{"compound": "In3P2As", "space_group": "Cc", "system": "-1% uniaxial strain along [001]", "method": "PBEsol+D3(BJ)", "calculated minimum direct band gap [eV]": 0.218}
{"compound": "Ba2SnZrO6", "space_group": "P4/mmm", "method": "PBEsol", "remark": "doubtful", "directionally averaged hole effective mass (harmonic mean) [m_0]": 1.334}
{"compound": "In2Cu3Sn2", "space_group": "C2/m, #12", "method": "AM05", "remark": "doubtful", "average DOS within approximately ±0.2 eV of the Fermi level [states/eV per atom]": 0.371}
{"compound": "CsS2", "space_group": "I4/mmm, #139", "method": "PBEsol", "average DOS within approximately ±0.2 eV of the Fermi level [states/eV per atom]": 1.294, "average vF [10⁵ m/s]": 2.243}